Calculated properties

When Nb vacancy in KNb3O8 (space group Cmcm) (site 4c at 0 0.76 0.25) is calculated with r²SCAN with HSE06 band edges, the transition level above valence band (+3/+2) is 0.61 eV, the transition level below conduction band (+3/+2) is 3.52 eV, the transition level above valence band (+2/+1) is 0.70 eV, the transition level below conduction band (+2/+1) is 3.43 eV, the transition level above valence band (+1/0) is 1.02 eV and the transition level below conduction band (+1/0) is 3.10 eV.
When Ge incorporated on the P sublattice in pyrite-type platinum diphosphide is calculated with HSE06 hybrid DFT, the transition level above valence band (0/-1) is 0.00 eV and the transition level below conduction band (0/-1) is 1.68 eV.
When antisite Mg on the Ag sublattice in magnesium silver antimonide (MgAgSb) (space group I-4c2, tetragonal) (Wyckoff position 4a (0, 0, 0.25)) is calculated with HSE06 hybrid DFT (remark: further charges may be stable), the transition level above valence band (+1/0) is 0.30 eV and the transition level below conduction band (+1/0) is 0.00 eV.
When a pair made of C in an interstitial position and F in an interstitial position in diamond cubic silicon is calculated with HSE06 hybrid DFT, the transition level above valence band (0/-1) is 0.74 eV and the transition level below conduction band (0/-1) is 0.40 eV.